Simulation summary

Fe8ScTb3Si4C4 (C2/c) / r²SCAN / volume per atom: 13.5 A^3/atom